* Ag2Au3In (Pmmn): DFT-r2SCAN average atomic basin volume of silver from Bader analysis 16.8 Å³, average atomic basin volume of gold from Bader analysis 19.4 Å³, average atomic basin volume of indium from Bader analysis 16.5 Å³
* tetragonal AuSmSb2 (P4/nmm): r2SCAN+rVV10 average atomic basin volume of samarium from Bader analysis 19.1 Å³, average atomic basin volume of gold from Bader analysis 22.0 Å³, average atomic basin volume of antimony from Bader analysis 28.4 Å³
* orthorhombic Rh4La2SrAs4 (Pmmm): DFT-r2SCAN average atomic basin volume of strontium from Bader analysis 17.9 Å³, average atomic basin volume of lanthanum from Bader analysis 20.7 Å³, average atomic basin volume of rhodium from Bader analysis 20.4 Å³, average atomic basin volume of arsenic from Bader analysis 21.1 Å³
* Ti9Nb4Al11 (Cmmm): DFT-r2SCAN average atomic basin volume of titanium from Bader analysis 12.9 Å³, average atomic basin volume of niobium from Bader analysis 19.3 Å³, average atomic basin volume of aluminum from Bader analysis 18.3 Å³
* orthorhombic ScBa2P2 (Ibam): r2SCAN+rVV10 average atomic basin volume of barium from Bader analysis 30.3 Å³, average atomic basin volume of scandium from Bader analysis 12.0 Å³, average atomic basin volume of phosphorus from Bader analysis 38.9 Å³
* Li4CrU3S8 (C2/m): DFT-r2SCAN average atomic basin volume of lithium from Bader analysis 3.9 Å³, average atomic basin volume of chromium from Bader analysis 12.6 Å³, average atomic basin volume of uranium from Bader analysis 20.1 Å³, average atomic basin volume of sulfur from Bader analysis 29.5 Å³
* Ti2MoMn3 (P4/mmm): DFT-r2SCAN average atomic basin volume of titanium from Bader analysis 9.8 Å³, average atomic basin volume of molybdenum from Bader analysis 14.9 Å³, average atomic basin volume of manganese from Bader analysis 14.7 Å³
* Nb4MoGe3 (I4/mcm): DFT-r2SCAN average atomic basin volume of niobium from Bader analysis 15.2 Å³, average atomic basin volume of molybdenum from Bader analysis 16.1 Å³, average atomic basin volume of germanium from Bader analysis 17.8 Å³
* monoclinic CsTeSe3 (P2_1/c): r2SCAN+rVV10 average atomic basin volume of cesium from Bader analysis 38.8 Å³, average atomic basin volume of tellurium from Bader analysis 32.3 Å³, average atomic basin volume of selenium from Bader analysis 32.3 Å³
* FeTe6O13 (P-1): r2SCAN+U average atomic basin volume of iron from Bader analysis 9.9 Å³, average atomic basin volume of tellurium from Bader analysis 16.7 Å³, average atomic basin volume of oxygen from Bader analysis 13.9 Å³
* cubic NiMoZrHf (F-43m): DFT-r2SCAN average atomic basin volume of hafnium from Bader analysis 14.8 Å³, average atomic basin volume of zirconium from Bader analysis 14.2 Å³, average atomic basin volume of molybdenum from Bader analysis 22.1 Å³, average atomic basin volume of nickel from Bader analysis 17.3 Å³
* cubic IrRhMgSc (F-43m): DFT-r2SCAN average atomic basin volume of scandium from Bader analysis 9.5 Å³, average atomic basin volume of magnesium from Bader analysis 5.1 Å³, average atomic basin volume of rhodium from Bader analysis 21.9 Å³, average atomic basin volume of iridium from Bader analysis 26.1 Å³
* orthorhombic Sn3Sr2 (Immm): DFT-r2SCAN average atomic basin volume of strontium from Bader analysis 22.0 Å³, average atomic basin volume of tin from Bader analysis 40.0 Å³
* Sr2Ir5Ge4 (Fmmm): DFT-r2SCAN average atomic basin volume of strontium from Bader analysis 17.9 Å³, average atomic basin volume of iridium from Bader analysis 22.4 Å³, average atomic basin volume of germanium from Bader analysis 15.4 Å³
* hexagonal SnS (tin monosulfide) (P6_3mc): r2SCAN+rVV10 average atomic basin volume of tin from Bader analysis 25.9 Å³, average atomic basin volume of sulfur from Bader analysis 28.4 Å³
* rhombohedral CeCm4N5 (R-3m): DFT-r2SCAN average atomic basin volume of cerium from Bader analysis 17.5 Å³, average QTAIM atomic volume of Cm 17.8 Å³, average atomic basin volume of nitrogen from Bader analysis 14.3 Å³
* orthorhombic LaTlCl4 (Pnma): r2SCAN+rVV10 average atomic basin volume of thallium from Bader analysis 29.9 Å³, average atomic basin volume of lanthanum from Bader analysis 19.7 Å³, average atomic basin volume of chlorine from Bader analysis 27.7 Å³
* hexagonal GaMoVC (P6_3mc): DFT-r2SCAN average atomic basin volume of vanadium from Bader analysis 9.5 Å³, average atomic basin volume of molybdenum from Bader analysis 13.7 Å³, average atomic basin volume of gallium from Bader analysis 17.0 Å³, average atomic basin volume of carbon from Bader analysis 9.9 Å³
* orthorhombic FeTi2B2 (Cmmm): DFT-r2SCAN average atomic basin volume of titanium from Bader analysis 8.9 Å³, average atomic basin volume of iron from Bader analysis 15.0 Å³, average atomic basin volume of boron from Bader analysis 9.7 Å³
* orthorhombic ordered Ga1.5Al0.5Cl3 (Cmc2_1): r2SCAN+rVV10 average atomic basin volume of gallium from Bader analysis 25.0 Å³, average atomic basin volume of aluminum from Bader analysis 4.5 Å³, average atomic basin volume of chlorine from Bader analysis 32.9 Å³
* Y2Pt3InAl4 (P-4m2): DFT-r2SCAN average atomic basin volume of yttrium from Bader analysis 16.1 Å³, average atomic basin volume of platinum from Bader analysis 33.9 Å³, average atomic basin volume of indium from Bader analysis 23.8 Å³, average atomic basin volume of aluminum from Bader analysis 8.3 Å³
* orthorhombic Ti7As2S2 (Imm2): DFT-r2SCAN average atomic basin volume of titanium from Bader analysis 12.1 Å³, average atomic basin volume of arsenic from Bader analysis 22.6 Å³, average atomic basin volume of sulfur from Bader analysis 19.3 Å³
* orthorhombic Sr4N2Se (Cmcm): DFT-r2SCAN average atomic basin volume of strontium from Bader analysis 20.4 Å³, average atomic basin volume of nitrogen from Bader analysis 24.1 Å³, average atomic basin volume of selenium from Bader analysis 39.0 Å³
* monoclinic AcKTe2O8 (C2/m): DFT-r2SCAN average atomic basin volume of potassium from Bader analysis 20.5 Å³, average atomic basin volume of actinium from Bader analysis 21.4 Å³, average atomic basin volume of tellurium from Bader analysis 9.2 Å³, average atomic basin volume of oxygen from Bader analysis 15.6 Å³
* Sr4Zn6F19 (I23): DFT-r2SCAN average atomic basin volume of strontium from Bader analysis 16.5 Å³, average atomic basin volume of zinc from Bader analysis 9.1 Å³, average atomic basin volume of fluorine from Bader analysis 13.5 Å³
* orthorhombic Pt2MoSi3 (Pmc2_1): DFT-r2SCAN average atomic basin volume of molybdenum from Bader analysis 14.7 Å³, average atomic basin volume of platinum from Bader analysis 19.7 Å³, average atomic basin volume of silicon from Bader analysis 11.4 Å³
* trigonal MgSb4Se7 (P-3m1): r2SCAN+rVV10 average atomic basin volume of magnesium from Bader analysis 6.3 Å³, average atomic basin volume of antimony from Bader analysis 22.3 Å³, average atomic basin volume of selenium from Bader analysis 31.2 Å³
* TaIrCuGa (F-43m): DFT-r2SCAN average atomic basin volume of tantalum from Bader analysis 13.1 Å³, average atomic basin volume of iridium from Bader analysis 20.9 Å³, average atomic basin volume of copper from Bader analysis 11.9 Å³, average atomic basin volume of gallium from Bader analysis 12.4 Å³
* tetragonal AlRb3F7 (P4/mbm): DFT-r2SCAN average atomic basin volume of rubidium from Bader analysis 24.9 Å³, average atomic basin volume of aluminum from Bader analysis 3.0 Å³, average atomic basin volume of fluorine from Bader analysis 15.3 Å³
* KSr(NH2)3 (P21/c): DFT-r2SCAN average atomic basin volume of potassium from Bader analysis 21.2 Å³, average atomic basin volume of strontium from Bader analysis 18.1 Å³, average atomic basin volume of nitrogen from Bader analysis 19.9 Å³, average atomic basin volume of hydrogen from Bader analysis 5.5 Å³
* monoclinic PuK2CsBr6 (P2_1/c): r2SCAN+U average atomic basin volume of cesium from Bader analysis 40.3 Å³, average atomic basin volume of potassium from Bader analysis 23.8 Å³, average atomic basin volume of plutonium from Bader analysis 21.5 Å³, average atomic basin volume of bromine from Bader analysis 46.4 Å³
* hexagonal Al2CoZr3Hf3 (P-62m): DFT-r2SCAN average atomic basin volume of hafnium from Bader analysis 18.4 Å³, average atomic basin volume of zirconium from Bader analysis 18.1 Å³, average atomic basin volume of cobalt from Bader analysis 20.9 Å³, average atomic basin volume of aluminum from Bader analysis 24.1 Å³